DFT results

crystal, symmetry, system, functional, two-signed Seebeck coefficient at 600 K [μV K⁻¹]
ordered Bi2Te1.5Se1.5, #160, "temperature: 600, bands: hse06, doping: 20", "Boltzmann transport in two models of scattering (r2SCAN's bands fitted to HSE06's, with spin-orbit coupling)", 9